First-principles data

| formula | theory | remark | length of the breaking B-C bond in the transition state [Å] | Bader charge on the adsorbate in the transition state (net) [e] | ZPE difference between transition state and initial state [eV] |
|---|---|---|---|---|---|
| reaction BC* → B* + C* on Al-terminated θ-CuAl2(001) | rev-vdW-DF2 | the saddle has no imaginary mode on a rigid slab; the barrier may be too low, as DFT didn't follow the whole path | 2.72 | -3.97 | -0.06 |